Calculated properties

PBE predicts that rhombohedral Ni6HgSn intermetallic (R-3m) (remark: doubtful) has a density of states within about 0.2 eV of the Fermi level of 0.848 states/eV per atom.